DFT results

compound, case, theory, remark, hydrogen-to-deuterium isotope effect on the forward reaction rate at 125 °C, hydrogen-to-deuterium isotope effect on the forward reaction rate at 400 °C, "kinetic isotope effect on the reverse rate constant, kH/kD, at 125 °C", "kinetic isotope effect on the reverse rate constant, kH/kD, at 400 °C"
normal Si-O bond in the near-interface region of SiO2 on Si-strained Si0.5Ge0.5(001), "0.6 Å into the Si0.5Ge0.5 from interface 1, total charge 0, reaction: Si-O + HF → Si-F + H-O", r²SCAN + harmonic transition-state theory, "one path at one site in one model; only H's modes are counted, with one too many at the saddle; no tunnelling; not checked against measurements", 1.6, 1.4, 1.8, 1.4
near-interface O vacancy in the nitrided SiO2/4H-SiC system on the polar (0001) and (000-1) faces, "0.4 Å into the amorphous SiO2 from interface 1, the Si face, (0001), of 4H-SiC against nitrided SiO2, total charge 0, reaction: Si-Si + HF → Si-F + H-Si", r²SCAN + harmonic transition-state theory, one path at one site in one model; may include a change elsewhere in the stack; only H's modes are counted; no tunnelling; not checked against measurements, 4.2, 2.5, 2.5, 1.9
regular O atom near the interface of Al2O3 on As-terminated In0.5Ga0.5As(001), "1.0 Å into the amorphous Al2O3 from interface 1, the upper As-terminated (001) face of In0.5Ga0.5As against Al2O3, total charge +1, reaction: H in a bond of the channel → H on the interface's O", r²SCAN + harmonic transition-state theory, one path at one site in one model; only H's modes are counted; no tunnelling; not checked against measurements, 2.2, 1.7, 5.2, 2.7